Calculated properties

Within PBE0-D3(BJ), the gas-phase reaction InMe3 + NH3 → InMe2(NH2) + CH4 (remark: not checked against measurements) is found to have a reaction enthalpy at 298 K of -42.9 kJ/mol and a reaction entropy at 298 K and 1 bar of -5 J/(mol K).
The reaction In* + F* + HI(g) → InI* + HF(g) at a top In atom (originally bonded to 6 F) on InF3(01-12) (in-plane supercell area: 1.17 nm2) was studied in RPBE//r2SCAN+rVV10 (remark: not checked against measurements), where its reaction energy of the ligand's uptake equals -0.44 eV.